With BEEF-vdW, we obtain for Hf2Ge (No. 140) a formation energy from the elements of -0.63 eV per atom.
With r2SCAN+rVV10, we obtain for NbRuSi (No. 187) (ε_biax = +3% in the (10-10) plane) an electronic density of states near the Fermi level (within about 0.2 eV) of 0.553 states/eV per atom, an average band velocity magnitude at E_F of 5.082 10⁵ m/s, a strain energy of 29.99 meV atom⁻¹ and a half-trace of the in-plane stress tensor (compression negative) of 10.24 GPa.